With optB88-vdW//rev-vdW-DF2, we obtain for MoO(NH3)(OH)* dissociation to MoO(NH3)* + OH* on β-Mo2N(001) (Mo/N termination) (remark: the same calculation in rev-vdW-DF2 missed its lab check) a forward activation barrier from the adsorbed reactant of 0.91 eV.